Computed values

## CaRhSn2 (space group Cmcm)
the Boltzmann equation for a metal (on r2SCAN's electron-phonon coupling, with PBEsol's spin-orbit correction) results
electron mean free path λ at room temperature (r2SCAN, with any SOC correction): 9.9 nm
intrinsic (phonon-limited) resistivity ρ_e-ph at room temperature (r²SCAN plus SOC correction, if any): 20.60 μΩ cm
electrical resistivity of a square nanowire 8 nm wide at room temperature (r2SCAN, with any SOC correction): 30.1 μΩ cm
Drude scattering time τ at room temperature: 14.1 fs
r2SCAN electrical resistivity anisotropy ratio (max/min, including any SOC correction): 1.89
minimum over directions of the phonon-limited resistivity ρ at room temperature (r2SCAN, with SOC correction if any): 15.17 μΩ cm